Computed values

- Au5Ag3 [I4/mmm], neutral Au vacancy (next to 6 Ag and 6 Au), simulation box of 32 atoms: GGA-PBEsol mean density of states in a window of roughly ±0.4 eV centred on EF 0.268 states/eV per atom
- Ru [Fm-3m], neutral Ru vacancy, 27-atom cell: GGA-PBE mean density of states in a window of roughly ±0.4 eV centred on EF 1.022 states/eV per atom
- 3R-NbS2: GFN1-xTB (tight binding) (remark: doubtful: it relaxed to a cell whose proportions differ from the given one's by over 8%) mean density of states in a window of roughly ±0.4 eV centred on EF 0.993 states/eV per atom
- Ni2Pd3PtSi3 [Amm2]: RPBE mean density of states in a window of roughly ±0.4 eV centred on EF 0.225 states/eV per atom
- Al5CuNi [R3m], neutral Al vacancy (site 3 of 5), simulation box of 28 atoms: r2SCAN+rVV10 mean density of states in a window of roughly ±0.4 eV centred on EF 0.379 states/eV per atom
- Sn3SbAs2 [Immm]: r²SCAN mean density of states in a window of roughly ±0.4 eV centred on EF 0.404 states/eV per atom
- Fe3Co3LiSi2Ge2 [R3m]: GGA-PBEsol mean density of states in a window of roughly ±0.4 eV centred on EF 0.789 states/eV per atom, spin polarization near the Fermi level -40.38 %, largest single-site spin moment (m_max) 1.800 μB
- AuCu3-type Pd3La: SCAN (remark: doubtful) mean density of states in a window of roughly ±0.4 eV centred on EF 0.222 states/eV per atom